Computed values

Q: What does r²SCAN, quasi-harmonic to first order give for olivine-type beryllium aluminate?
A: The mean linear thermal expansion at 300 K by r2SCAN is 5.7 10⁻⁶/K, the mean linear thermal expansion from 300 to 1000 K by r2SCAN is 8.0 10⁻⁶/K, the mean Grüneisen parameter at 300 K by r2SCAN is 1.29 and the thermal pressure coefficient at 300 K by r2SCAN is 3.90 MPa/K.
As measured, BeAl2O4 (Pnma) has a linear thermal expansion coefficient of 6 10⁻⁶/K (chrysoberyl, single crystal, along principal axis 1 of 3) and a Grüneisen parameter of 1.272 (olivine, 298 K, ultrasonic pulse).